DFT results

Ba3As2P (P-62m) / derived from AMSET without the carriers' screening of phonons (r2SCAN's bands fitted to HSE06's, with spin-orbit coupling), and from the phonons' Boltzmann equation (r2SCAN+rVV10) / peak n-type ZT at 600 K with the lattice thermal conductivity scaled from 300 K: 0.227
FeCo₈ (I4/mmm) / r²SCAN / shear elastic modulus: 82 GPa / E-modulus: 216 GPa
(112)-oriented NaAuF₄ surface (I4/mcm) / r²SCAN / surface energy σ: 0.30 J m⁻²
Sn₃S₄ (C2/m) / HSE06 / calculated Eg (direct): 0.74 eV / calculated fundamental gap including spin–orbit effects: 0.74 eV
CaPtZn2 (Cmcm), spin-orbit: if heavy / the Boltzmann equation for a metal (r2SCAN, scaled by Ziman's formula, with PBEsol's spin-orbit correction) / r2SCAN Ziman electron-phonon resistivity at 77 K, SOC-corrected where applicable: 8.31 micro-ohm cm
SmCo₂B₂ (I4/mmm) / r2SCAN+rVV10 / K0: 158 GPa
NaSbP₂S₆ (P2₁) / r2SCAN+rVV10 / shear elastic modulus: 12 GPa / E-modulus: 31 GPa
MgZn₇Te₈ (F-43m) / r²SCAN / electronic contribution to the dielectric constant from r2SCAN: 7.44
Sc₃ZrO (C2/m) / r²SCAN / K0: 87 GPa
Mg5ZnO6 (C2/m), (10-1) surface / r²SCAN / surface energy σ: 1.04 J m⁻²
(001)-oriented Sr₂NbN₃ surface (C2/c) / r2SCAN+rVV10 / surface energy σ: 1.11 J m⁻²
NbNi3 (Pmmn) / r2SCAN, from the optical spectrum / ħω_p (Drude): 3.50 eV
Ca₂SiS₄ (Pnma) / r²SCAN / κL along a at 300 K (BTE, r2SCAN): 2.63 W/(m K) / lattice thermal conductivity along the b axis at 300 K (BTE, r2SCAN): 3.80 W/(m K) / c-axis lattice thermal conductivity at 300 K from the Boltzmann transport equation with r2SCAN: 5.12 W/(m K) / phonon MFP at 50% of cumulative κL at 300 K from the Boltzmann transport equation with r2SCAN: 38.8 nm / average lattice thermal conductivity κL at 300 K without isotope scattering (Boltzmann transport equation, r2SCAN): 3.93 W/(m K) / fractional four-phonon contribution to the inverse lifetime of heat-carrying phonons at 300 K from Boltzmann transport theory at the r2SCAN level: 7.7 %
Al2SbAs (I-42d) / r2SCAN+rVV10 / κL along a at 300 K (BTE, r2SCAN): 42.71 W/(m K) / lattice thermal conductivity along the b axis at 300 K (BTE, r2SCAN): 42.71 W/(m K) / c-axis lattice thermal conductivity at 300 K from the Boltzmann transport equation with r2SCAN: 39.49 W/(m K) / phonon MFP at 50% of cumulative κL at 300 K from the Boltzmann transport equation with r2SCAN: 399.6 nm / average lattice thermal conductivity κL at 300 K without isotope scattering (Boltzmann transport equation, r2SCAN): 42.49 W/(m K) / fractional four-phonon contribution to the inverse lifetime of heat-carrying phonons at 300 K from Boltzmann transport theory at the r2SCAN level: 15.0 %
Ag₂InGaTe₂Se₂ (C2) / HSE06 / calculated Eg (direct): 1.11 eV
LaCoSb₂ (P4/nmm) / r²SCAN / cell volume per atom: 24.8 Å³/atom